monoclinic HfO2 (space group #14), titanium-oxygen pair (Ti_Hf–O_i), charge +1, spin 1/2, about C1 symmetry, nucleus: O with 1 O at 1.36 Å, 1 Ti at 2.10 Å and 2 Hf at 2.35 to 2.37 Å, 1.36 Å from the atom with the most spin by DFT-HSE06 → isotropic ¹⁷O hyperfine constant A_iso -23.6 MHz, anisotropic ¹⁷O hyperfine coupling constant b (A∥ = a + 2b) -39.2 MHz, eQV_zz/h at the ¹⁷O nucleus -15.1 MHz, quadrupole asymmetry parameter 0.27, atomic spin population (Voronoi partitioning) 0.199 electrons, s-orbital spin population in the atom's PAW sphere 0.004 electrons
HfZrO4 (space group #7), tungsten-yttrium pair (W_Hf–Y_Hf), polar orthorhombic phase, Hf and Zr in alternate (001) planes, charge -1, spin 1, about C1 symmetry, nucleus: O with 1 W at 2.06 Å, 2 Zr at 2.11 to 2.22 Å and 1 Y at 2.35 Å, 2.06 Å from the atom with the most spin by r2SCAN on HSE06 geometries (remark: in a test radical the isotropic part was over 25% off the all-electron value) → isotropic ¹⁷O hyperfine constant A_iso -2.58 MHz, anisotropic ¹⁷O hyperfine coupling constant b (A∥ = a + 2b) 2.43 MHz
outward diffusion of O at the Si/Ti-terminated C54-TiSi2(131) surface, axes a < b < c, the most weakly bound atom of an adsorbed layer of 5.4 O atoms/nm² (4 per cell), with the others left on the surface, from its most stable site up to 2.15 Å deep to that on the surface by r2SCAN+rVV10 + harmonic transition-state theory on rescaled rev-vdW-DF2 geometries and vibrations (remark: not checked against measurements; metastable, as a structure with another adatom moved lies lower; a lower route may have been missed; the saddle leads to a state with another adatom moved) → log₁₀[k(200 °C)/s⁻¹] 11.6, log₁₀[k(300 °C)/s⁻¹] 11.9, log₁₀[k(400 °C)/s⁻¹] 12.0
β-Si3N4(0001) slab capped with 6.0 NH2/nm² and 6.0 NH/nm², etch step (*N)2(*NH)SiF + HF(g) + H2O(g) → (*N)2SiF2···*NH2 + H2O(g) (HF adding across the Si-N back bond (to *NH), with H2O as the proton's relay; biaxially strained by -2%), 1.44 nm² surface cell by r2SCAN+rVV10 → ΔZPE for co-adsorption of both molecules prior to reaction 0.19 eV
p(2×2) asymmetric-dimer reconstruction of clean Ge(100), surface Ge atom (bonded to 3 Ge, and to O of the adsorbate; 0.6 Å below the adsorbate-free surface's top heavy atom) beside the adsorbed product of the step AlMe2(OiPr) → AlMe(OiPr)* + Me*, at a coverage of 0.78/nm² by PBEsol ΔSCF on r2SCAN+rVV10 geometries (remark: its lab check passed, but had no case like this; a 3p hole stands in for the 3d one; the product may have lower forms) → Ge 3d5/2 core-level binding energy (CLBE, from the surface's pre-adsorption vacuum level, aligned to one measured peak) 34.29 eV, XPS chemical shift of Ge 3d5/2 from the substrate component 0.47 eV
the reactant complex of the gas-phase insertion InCl3 + GeH2 → In(GeH2Cl)Cl2, singlet by r2SCAN-D4//ωB97X-D3(BJ) (remark: not checked against measurements) → H − H(separated reactants) at 298 K -134.7 kJ/mol
a-Al2O3/a-InGaZnO4 stack, O atom (bonded to 1 N at 1.22 Å and 1 In at 2.39 Å with an angle of 117°; bonded to the added N; 4.1 Å into the amorphous InGaZnO4 from the interface) at an O vacancy with added N (charge +5; 3.5 Å into the amorphous InGaZnO4 from the interface) in a stack by DFT-HSE06 (remark: one small model of the interface; includes a wider rearrangement of the stack; an unsure alignment; atoms move off their sites; the defect has rebonded away from its first site) → ground-state IAO charge of O -0.28 e
the gas-phase protolysis BCl2NH2 + NH3 → BCl(NH2)2 + HCl by r2SCAN-D4//ωB97X-D3(BJ) (remark: the same calculation in ωB97M-V missed its lab check on activation energies) → H(TS) − H(separated reactants) at 298 K on the singlet (S = 0) surface 24.7 kJ/mol
cassiterite (SnO2), chromium-for-tin substitution (Cr_Sn), charge +1, spin 1/2, about D2h symmetry, nucleus: Sn with 6 O at 2.06 to 2.09 Å, 5.87 Å from the atom with the most spin, mean of 4 alike by DFT-HSE06 (remark: the ground state is unsure; the isotropic part lacks core polarization) → ¹¹⁹Sn isotropic hyperfine parameter -13.6 MHz, anisotropic ¹¹⁹Sn hyperfine coupling constant b (A∥ = a + 2b) -0.32 MHz
amorphous In2O3, In atom (bonded to 6 O; 2.69 Å from the defect) at interstitial H (charge -1; as a hydroxyl; nearest metals In at 2.6 Å, In at 2.7 Å, In at 2.8 Å, In at 3.5 Å and In at 3.6 Å) by HSE06 on r2SCAN geometries (remark: such values missed their lab check, which had only other elements; a learned potential made the glass; the structure isn't a minimum in HSE06; it may ionize in a larger cell; metals trap two of the electrons, and in HSE06 such forms are almost never as stable as charge +1; includes a lasting rearrangement of the glass; the sign means little, as η is near 1) → C_Q(¹¹⁵In) 159 MHz
clean gold (111) surface, ordered monolayer of the carboxylic acid C12H25NO2 (R-COOH → RCOO* + ½ H2, R = 11-aminoundecyl), coverage 5.49 molecules nm⁻², 2 per surface cell by rev-vdW-DF2 (remark: this kind of calculation missed its lab check; such tilts were far too large; without the herringbone reconstruction) → mean θ_tilt (tail axis to surface normal) 29 °
Ta incorporated at one Si lattice site in the surface plane of CoSi2(110) with mixed Co–Si termination by rev-vdW-DF2 → h_Ta above the clean-surface top atomic plane 0.17 Å, Ta displacement from the ideal lattice site 0.22 Å, shortest Ta–Co distance 2.36 Å, shortest Ta–Si distance 2.65 Å, AIM atomic charge q_Ta 1.05 e, maximum relaxation distance of any host atom 0.14 Å